First-principles data

Heusler Co$_2$TaGa by DFT-r2SCAN => total magnetic moment per atom 0.50 μB per atom
orthorhombic Cs$_2$BiSb (P2$_1$2$_1$2$_1$, orthorhombic) by r2SCAN+rVV10 => total magnetic moment per atom 0.00 μB per atom